First-principles data

* SnBi in Pm3̄m, cubic: PET-OMat-S (machine-learned potential) formation energy 0.14 eV/atom